- ScPdZn [Cmcm], (011) surface: DFT (r2SCAN) work function 3.62 eV
- Nb<sub>6</sub>Si<sub>5</sub> [Ibam], (101) surface: DFT (r2SCAN) work function 4.09 eV
- PrNiSn2 [Cmcm], (151) surface, no spin: DFT (r2SCAN) work function 3.96 eV
- ScIn<sub>2</sub>S<sub>4</sub> [R-3m], (0001) surface: rev-vdW-DF2 work function 4.36 eV
- Ni5CuSi3 [P63/mcm], (10-12) surface, no spin: DFT (r2SCAN) work function 4.75 eV
- CaGa [R-3m], (0001) surface: DFT (r2SCAN) work function 2.85 eV
- Ag<sub>8</sub>Se [I4/mmm], (301) surface: r2SCAN+rVV10 work function 4.60 eV
- tetragonal tungsten bronze Ba<sub>3</sub>Ta<sub>5</sub>O<sub>15</sub>, (110) surface: DFT (r2SCAN) work function 1.79 eV
- fluorite-type NbH2 [Fm-3m], (111) surface: DFT (r2SCAN) work function 4.18 eV
- Ta<sub>2</sub>V<sub>2</sub>C<sub>3</sub> [R-3m], (10-14) surface: DFT (r2SCAN) work function 3.22 eV
- YAlC [Cmcm], (001) surface: r2SCAN+D4 work function 3.52 eV
- Ni<sub>3</sub>B [Pnma], (121) surface, spin-unpolarized: DFT (PBEsol) work function 5.16 eV
- Rh<sub>3</sub>Cu<sub>2</sub>Sb [P-3m1], (11-20) surface: r2SCAN+rVV10 work function 4.92 eV
- Sc2CuSi3 [Fmmm], (110) surface: DFT (r2SCAN) work function 4.22 eV
- Y<sub>6</sub>GeS<sub>4</sub> [Cmcm], (130) surface: r2SCAN+rVV10 work function 2.92 eV
- Co<sub>2</sub>Sn<sub>13</sub> [P-1], (100) surface, spin-unpolarized: DFT (r2SCAN) work function 4.25 eV
- CaMgPb [Pnma], (100) surface: r2SCAN+rVV10 work function 2.30 eV
- CaNiIn<sub>2</sub> [Cmcm], (170) surface, spin-unpolarized: DFT (r2SCAN) work function 3.27 eV
- orthorhombic CrB, (010) surface: DFT (r2SCAN) work function 4.34 eV [experiment: CrB (Cmcm): work function 3.02 eV (extrapolated to 0 K from linear high-temperature dependence)]
- UPt<sub>8</sub> [I4/mmm], (301) surface: DFT (r2SCAN) work function 4.92 eV
- Ir<sub>3</sub>Si [I4/mcm], (112) surface: DFT (r2SCAN) work function 5.10 eV
- Mn<sub>6</sub>AlGe [C2/m], (111) surface: DFT (r2SCAN) work function 4.21 eV
- Hf<sub>4</sub>N<sub>5</sub> [I4/m], (130) surface: DFT-LDA work function 3.19 eV
- Ni2NbSn [Fm-3m], (221) surface, no spin: DFT (r2SCAN) work function 4.60 eV